Calculated properties

compound	case	functional	theoretical VBM–CBM gap [eV]	experiment
α-Hf	at p = 3 GPa	WC	0.0	Hf (hcp, P63/mmc) at ambient pressure: band gap = 0 eV (a metal, no gap)